Calculated properties

| Compound | Case | Theory | Remark | Final polar angle of the scattered Ar atom relative to the surface normal [deg] | Deflection angle of the reflected Ar from its incoming direction [deg] |
|---|---|---|---|---|---|
| clean (100) surface of Si0.5Ge0.5 with a p(2×2) arrangement of buckled dimers | one impact of a neutral 50 eV Ar atom, impact at θ_i = 75°, aimed 1.37 Å off Ge lying 1.4 Å below the top and 1.78 Å off Si lying 0.9 Å below the top, slab held at 0 K | r2SCAN molecular dynamics | not checked against measurements; one trajectory, not a mean | 72 | 33 |
| bare MgO(100) surface | one impact of a neutral 15 eV Ar atom, normal incidence (polar angle 0°), impact parameter 0.1 Å to the highest atom (O), 0.09 Å to top O and 0.10 Å to Mg 2.1 Å below the top, slab temperature 0 K | r2SCAN molecular dynamics | not checked against measurements; one trajectory, not a mean | 12 | 168 |